DFT results

- Al$_5$Ni (space group #123): WC electronic DOS in a window of about ±0.2 eV centered on the Fermi energy 0.379 states/eV per atom